Calculated properties

| crystal | system | functional | remark | molecular E_ads, negative for exothermic adsorption [eV] |
|---|---|---|---|---|
| clean (111) surface of copper | HfCl4 adsorbed on a full inhibitor layer of p-toluidine (bound by toluidine → C7H8N* + ½ H2; 4.0 per nm²), less one molecule per cell,, A = 1.48 nm² per cell | optB88-vdW//r2SCAN+rVV10 | not checked against measurements; it binds more strongly between the inhibitors | -0.64 |
| OH-terminated amorphous HfO₂ (6.7 OH nm⁻²) | H2O adsorbed on a full inhibitor layer of iodoethane (bound by EtI → C2H5* + I*; 1.7 per nm²), A = 1.19 nm² per cell | rev-vdW-DF2//r2SCAN+rVV10 | r2SCAN+rVV10 missed its lab check on layers' densities and losses; one patch of a glass that a learned potential made | -0.67 |
| α-cristobalite SiO2(101) with 4.9 Cl per nm² | bis(ethylbenzene)molybdenum adsorbed, 1.63 nm² cell | r2SCAN+rVV10 | not checked against measurements | -0.64 |
| tungsten (110) surface with an ordered (2×1) oxygen adlayer in three-fold hollows at half-monolayer coverage | MoO2Cl2 adsorbed on a full inhibitor layer of (dimethylamino)trimethylsilane (bound by SiMe3(NMe2) → SiC3H9* + C2H6N*; 1.2 per nm²), A = 1.70 nm² per cell | r2SCAN+rVV10 | not checked against measurements | -2.30 |